Calculated properties

With DFT (PBEsol), we obtain for B-doped wurtzite GaN with B on 8.33% of cation sites ((0001) growth plane, +2% biaxial strain, disorder represented by a single quasi-random Ga44B4N48 supercell) (remark: the same calculation in r2SCAN+rVV10 missed its lab check) an ordinary component of the high-frequency dielectric tensor, E ⊥ c of 6.03 and an ε_∞,∥ of 6.04. With DFT-LDA, we obtain for wurtzite AlN with Li on 2.08% of the cation sites and Hf on 4.17% of the cation sites (stress-free, one quasi-random Al45Hf2LiN48 cell) (remark: the same calculation in r2SCAN+rVV10 missed its lab check) an ordinary component of the high-frequency dielectric tensor, E ⊥ c of 4.62 and an ε_∞,∥ of 4.88. Calculations on wurtzite AlN with B on 16.7% of the cation sites (stress-free, one quasi-random Al40B8N48 cell) with DFT (PBEsol) (remark: the same calculation in r2SCAN+rVV10 missed its lab check) yield an ordinary component of the high-frequency dielectric tensor, E ⊥ c of 4.69 and an ε_∞,∥ of 4.90. Calculations on Ga-doped wurtzite Al0.67Sc0.33N with Ga on 16.7% of cation sites ((0001) growth plane, +2% biaxial strain, disorder represented by a single quasi-random Al24Sc16Ga8N48 supercell) with r²SCAN+rVV10 (remark: this method missed its lab check) yield an ordinary component of the high-frequency dielectric tensor, E ⊥ c of 5.22 and an ε_∞,∥ of 5.48.